Calculated properties

At the MACE-MPA-0 (machine-learned potential) level, In2Al2SbAs3 in P-4m2 (+0.75% uniaxial strain along [001]) shows a lowest optical phonon at the zone centre (negative if imaginary) of 42.32 cm⁻¹.